Calculated properties

Compound  Symmetry  Case  Theory  DMFT bandgap Eg in the PM phase [eV]  max. long-lived local moment mz (DMFT, PM phase) [μ_B]  Largest DMFT instantaneous local moment m_inst along the spin quantisation axis [μ_B]
Nb12CrO10  P4/mmm, No. 123  double counting: following, bands: pbesol, kelvin: 600  PBEsol+DMFT at 600 K, paramagnetic  0.0  2.61  3.15